Simulation summary

## W3FeCo4 (I4/mmm)
PBEsol+DMFT results
max. long-lived d moment (PM state): 1.100 μB
max. instantaneous d moment: 2.028 μB
effective mass enhancement: 1.836

## Co-Zn-Pd compound CoZn6Pd (P4/mmm, tetragonal), under 20 GPa pressure
PBEsol+DMFT results
max. long-lived d moment (PM state): 0.210 μB
max. instantaneous d moment: 1.258 μB
effective mass enhancement: 1.242

## vanadium aluminum carbide (V6Al2C) (Immm, orthorhombic)
PBEsol+DMFT results
max. long-lived d moment (PM state): 0.259 μB
max. instantaneous d moment: 1.888 μB
effective mass enhancement: 1.320

## Mn-Co compound Mn3Co (Immm, orthorhombic)
PBEsol+DMFT results
max. long-lived d moment (PM state): 3.639 μB
max. instantaneous d moment: 3.777 μB

## silver chromium manganese selenide (AgCr4MnSe8) (F-43m, cubic)
PBEsol+DMFT results
max. long-lived d moment (PM state): 4.326 μB
max. instantaneous d moment: 4.392 μB

## titanium cobalt phosphide (TiCo2P2) (I4/mmm, tetragonal), with the lattice vectors of ZrCo2P2
PBEsol+DMFT results
max. long-lived d moment (PM state): 0.266 μB
max. instantaneous d moment: 1.648 μB
effective mass enhancement: 1.454

## Zr-Ti-Sn-Pb compound Zr3Ti3Sn2Pb (P-62m, hexagonal)
PBEsol+DMFT results
max. long-lived d moment (PM state): 0.209 μB
max. instantaneous d moment: 1.678 μB
effective mass enhancement: 1.166

## CrSiO3 (Pmma, orthorhombic), with the lattice vectors of ZnSiO3
PBEsol+DMFT results
max. long-lived d moment (PM state): 3.888 μB
max. instantaneous d moment: 3.942 μB

## Zr-Co-Ga compound Zr3Co2Ga3 (P-62m, hexagonal)
PBEsol+DMFT results
max. long-lived d moment (PM state): 0.126 μB
max. instantaneous d moment: 1.429 μB
effective mass enhancement: 1.149

## Mn-Fe-Ni compound MnFe6Ni7 (P4/mmm, tetragonal)
PBEsol+DMFT results
max. long-lived d moment (PM state): 2.384 μB
max. instantaneous d moment: 2.901 μB

## Nb-Rh-Co-Ir compound Nb3RhCo4Ir4 (P2/m, monoclinic)
PBEsol+DMFT results
max. long-lived d moment (PM state): 0.289 μB
max. instantaneous d moment: 1.706 μB
effective mass enhancement: 1.363

## Fe-Co-Ni compound FeCoNi6 (P4/mmm, tetragonal)
PBEsol+DMFT results
max. long-lived d moment (PM state): 2.532 μB
max. instantaneous d moment: 2.760 μB

## Sc-Fe-Al-Sn compound Sc2FeAl4Sn2 (I4/mmm, tetragonal)
PBEsol+DMFT results
max. long-lived d moment (PM state): 0.144 μB
max. instantaneous d moment: 1.639 μB
effective mass enhancement: 1.117

## TiSn (I4/mmm)
PBEsol+DMFT results
max. long-lived d moment (PM state): 0.270 μB
max. instantaneous d moment: 1.681 μB
effective mass enhancement: 1.255

## Li-La-Ni compound Li2LaNi (Cmcm, orthorhombic)
PBEsol+DMFT results
max. long-lived d moment (PM state): 0.047 μB
max. instantaneous d moment: 0.971 μB
effective mass enhancement: 1.089

## V5Ge3 (P63/mcm), +1% uniaxial strain along [1-100]
PBEsol+DMFT results
max. long-lived d moment (PM state): 0.650 μB
max. instantaneous d moment: 2.043 μB
effective mass enhancement: 1.569

## Rh5Co (P4/mmm), -1% uniaxial strain along [001]
PBEsol+DMFT results
max. long-lived d moment (PM state): 0.909 μB
max. instantaneous d moment: 1.724 μB
effective mass enhancement: 1.637

## titanium nitride (Ti5N4) (I4/m, tetragonal)
PBEsol+DMFT results
max. long-lived d moment (PM state): 0.165 μB
max. instantaneous d moment: 1.529 μB
effective mass enhancement: 1.191

## V-Au compound VAu4 (C2/m, monoclinic)
PBEsol+DMFT results
max. long-lived d moment (PM state): 2.627 μB
max. instantaneous d moment: 3.003 μB

## FeIr4In3 (P4/mmm)
PBEsol+DMFT results
max. long-lived d moment (PM state): 2.863 μB
max. instantaneous d moment: 3.014 μB

## V2O (P-3m1)
PBEsol+DMFT results
max. long-lived d moment (PM state): 0.294 μB
max. instantaneous d moment: 1.867 μB
effective mass enhancement: 1.482

## L10 iron platinum
PBEsol+DMFT results
max. long-lived d moment (PM state): 2.670 μB
max. instantaneous d moment: 2.872 μB

## hafnium titanium zirconium oxide (HfTiZr2O2) (P1, triclinic), under 4.5 GPa pressure
PBEsol+DMFT results
max. long-lived d moment (PM state): 0.082 μB
max. instantaneous d moment: 1.508 μB
effective mass enhancement: 1.071

## iron aluminum boride (Fe3AlB4) (Pmmm, orthorhombic)
PBEsol+DMFT results
max. long-lived d moment (PM state): 0.737 μB
max. instantaneous d moment: 1.789 μB
effective mass enhancement: 2.061

## Rh-Li compound RhLi7 (Fm-3m, cubic), [001]–[110] shear strain: +3.38%
PBEsol+DMFT results
max. long-lived d moment (PM state): 0.042 μB
max. instantaneous d moment: 0.987 μB
effective mass enhancement: 1.044

## Ni-Sn-Cu-In compound Ni2SnCuIn2 (P3m1, trigonal)
PBEsol+DMFT results
max. long-lived d moment (PM state): 0.059 μB
max. instantaneous d moment: 0.960 μB
effective mass enhancement: 1.211

## nickel boride (Ni3B2) (P4/mbm, tetragonal), under 6 GPa pressure
PBEsol+DMFT results
max. long-lived d moment (PM state): 0.083 μB
max. instantaneous d moment: 1.049 μB
effective mass enhancement: 1.262

## Zn2V3MnO8 (R-3m), +1.5% biaxial strain in the (0001) plane, other dimensions held
PBEsol+DMFT results
max. long-lived d moment (PM state): 4.660 μB
max. instantaneous d moment: 4.698 μB

## cobalt gallium selenide (Co2Ga2Se5) (P-3m1, trigonal)
PBEsol+DMFT results
max. long-lived d moment (PM state): 0.931 μB
max. instantaneous d moment: 1.587 μB
effective mass enhancement: 3.398

## Mn-Li-Au compound Mn2Li3Au3 (Pmmm, orthorhombic)
PBEsol+DMFT results
remark: not the ground state
max. long-lived d moment (PM state): 3.733 μB
max. instantaneous d moment: 3.822 μB

## V-Fe-Pt-Ni compound V2Fe2PtNi3 (I4mm, tetragonal)
PBEsol+DMFT results
max. long-lived d moment (PM state): 2.193 μB
max. instantaneous d moment: 2.560 μB

## ordered TiTe1.25S0.75 (Cm, monoclinic)
PBEsol+DMFT results
max. long-lived d moment (PM state): 0.118 μB
max. instantaneous d moment: 1.551 μB
effective mass enhancement: 1.137